Calculated properties

Task: estimate the PBEsol result for a (11-20)-oriented surface of AsGaInSb (R3m) (4.3 Å thick film).
Answer: mean distance to the nearest neighbour 2.525 Å, distance between the film's outermost nuclei 3.154 Å and shortest distance between two atoms 2.406 Å

Q: What does LAK give for a neutral Sn-on-S antisite (next to 2 Hf and 1 Sn) in a sheet of Hf2SnS6 (27-atom cell) (remark: doubtful: the k-points may have missed a band edge, or a crossing of bands)?
A: The electron affinity is 5.31 eV.

Task: estimate the PBE result for a neutral Sr vacancy in SrSi2 (R-3m) (36-atom cell).
Answer: density of states within about 0.4 eV of the Fermi level 0.205 states/eV per atom

Task: estimate the optB88-vdW result for a (010)-oriented surface of Ge2N4Si (P2_1/m) (6.0 Å thick film).
Answer: theoretical smallest direct gap 1.420 eV

Task: estimate the revPBE result for a 2D sheet of Ga3SeTe2.
Answer: electron affinity 3.35 eV

Task: estimate the PBEsol result for ScCdInO4 (R3m).
Answer: theoretical smallest direct gap 1.346 eV

Task: estimate the TPSS result for chalcopyrite MgSiN2 (I-42d) (remark: doubtful: it includes the strain energy of another functional's geometry).
Answer: formation energy -1.23 eV per atom

Task: estimate the PBE result for FePt (C2/m).
Answer: density of states within about 0.4 eV of the Fermi level 0.918 states/eV per atom, spin polarisation near the Fermi level -55.78 % and largest spin moment on one atom 2.923 μB
Experiment gives FePt (CuAuI type, P4/mmm) an ordered moment of 2.8 μB (for Fe, 300 K, ordered, moment parallel to c, neutron diffraction).

Task: estimate the SCAN result for a (110)-oriented surface of ClINaRb (P4mm) (12.9 Å thick film) (remark: doubtful: it includes the strain energy of another functional's geometry).
Answer: surface energy 0.13 J/m²

Task: estimate the LDA result for the (11-20) surface of ScAlN2 (R-3m) (7.6 Å film).
Answer: ionization potential 4.02 eV

Q: What does PBE give for fcc palladium (remark: doubtful: the average over energy may be far from the value at the Fermi level itself, and can even change the other way)?
A: The density of states within about 0.4 eV of the Fermi level is 1.646 states/eV per atom.

Q: What does PBE+D3(BJ) give for a sheet of Sn2SSe3 (Pm) (2 layers) (remark: doubtful)?
A: The electron affinity is 5.39 eV.

Task: estimate the r2SCAN result for ordered Al0.75In0.25N (Pm-3m) (remark: doubtful: it includes the strain energy of another functional's geometry).
Answer: energy of mixing from AlN and InN in the Fm-3m structure 288.8 meV/atom

Task: estimate the PBE result for a V_Al^0 center (site 2 of 2) in AlAs3Ga2 (Pm) (24-site supercell, all Δμ = 0 relative to the elemental phases).
Answer: formation energy 3.46 eV

Q: What does PBE give for the (010) surface of TiCrO4 (Cmmm) (13.0 Å film)?
A: The mean distance to the nearest neighbour is 1.881 Å, the distance between the film's outermost nuclei is 12.26 Å and the shortest distance between two atoms is 1.796 Å.

Q: What does LDA give for a S_Se^0 center (next to 3 Sc) in S2ScSe2V (P3m1) (24-site supercell, all Δμ = 0 relative to the elemental phases) (remark: doubtful: it includes the strain energy of another functional's geometry)?
A: The formation energy is -0.07 eV.

Q: What does LDA give for ordered La2S1.5Se1.5 (Pmc2_1)?
A: The formation energy is -2.18 eV per atom.

Q: What does PBE give for a V_Zr^0 center (site 2 of 3) in CN3Zr4 (P4/mmm) (+2.4% biaxial (001) strain, 32-atom supercell, elemental reference states) (remark: doubtful: it includes the strain energy of another functional's geometry)?
A: The formation energy is 4.72 eV.

Task: estimate the r2SCAN result for the (10-10) surface of K2PtF6 (P-3m1) (20.4 Å film) (remark: doubtful: it includes the strain energy of another functional's geometry).
Answer: surface energy 0.24 J/m²

Q: What does HSE06@PBE give for a (11-20)-oriented surface of MgSSeZn (P3m1) (6.1 Å thick film)?
A: The ionization potential is 6.73 eV.

Q: What does PBE+D3(BJ) give for a 2D sheet of CdMoO6Te (P-42_1m) (2-layer) (remark: doubtful)?
A: The hole mass (harmonic mean over directions) is 2.065 m_e.

Q: What does PET-OMat-S (machine-learned potential) give for a V_P^0 center (site 4 of 6) in AlGa2P3 (P3m1) (36-site supercell, all Δμ = 0 relative to the elemental phases)?
A: The formation energy is 3.09 eV.

Q: What does PBE give for a (10-10)-oriented surface of cinnabar-type mercury(II) telluride (6.8 Å thick film)?
A: The electron affinity is 4.12 eV.
As measured, HgTe (F-43m) has an electron affinity of 5.5 eV.

Task: estimate the PBE result for a (10-10)-oriented surface of CrFeTe2 (P-3m1) (3.5 Å thick film).
Answer: work function 4.21 eV